Bi1 Li2 Mg1 Pb1 Sc1 (space group R3m) | DFT-HSE06 | total magnetic moment per atom 0.0 μB per atom
B1 O4 V1 (space group P3_121) | DFT-r2SCAN | total magnetic moment per atom 0.0 μB per atom
Lu4 O9 Sr3 (space group R32) | r²SCAN0 | total magnetic moment per atom 0.0 μB per atom
As2 Cd3 Hg1 I3 (space group Pbca) | DFT-HSE06 | total magnetic moment per atom 0.0 μB per atom
Lu2PdSi3 (space group P63/mmc) | DFT-r2SCAN | total magnetic moment per atom 0.0 μB per atom
Cu4 Nb5 Zr3 (space group P4/mmm) | DFT-r2SCAN (remark: the magnetic order is undecided) | total magnetic moment per atom 0.0 μB per atom
Be4 Cu1 Li1 (space group F-43m) | DFT-r2SCAN | total magnetic moment per atom 0.0 μB per atom
chalcopyrite-type copper indium ditelluride | HSE06+D3 | total magnetic moment per atom 0.0 μB per atom
TiTaNbO4N2 (space group P-1) | DFT-r2SCAN | total magnetic moment per atom 0.0 μB per atom
O13 Ti8 (space group R-3) | r²SCAN+U | total magnetic moment per atom 0.0 μB per atom
ScCu3Al2 (space group P-3m1) | DFT-r2SCAN | total magnetic moment per atom 0.0 μB per atom
Au1 Ca1 Sb1 Sr1 (space group P4/nmm) | r²SCANh | total magnetic moment per atom 0.0 μB per atom